Compound, Case, Functional, Remark, TS bond length of the reacting Si–F pair [Å], TS bond length of the reacting Mo–O pair [Å], TS bond length of the reacting Si–O pair [Å], TS bond length of the reacting Mo–F pair [Å]
amorphous SiO2 with 4.1 OH per nm², "reaction O-[C4H12NSi]* + MoF6 → O-MoF5* + [C4H12NSi]F at a full inhibitor layer of bis(dimethylamino)dimethylsilane (bound by SiMe2(NMe2)2 + H* → SiC4H12N* + C2H7N; 2.1 per nm²), less one molecule per cell,, 1.45 nm² cell", r²SCAN+rVV10, its electronic state is in doubt; one patch of a glass that a learned potential made; the reference layer relaxed to a lower form; the slab has a lower form, 1.94, 2.21, 1.93, 2.01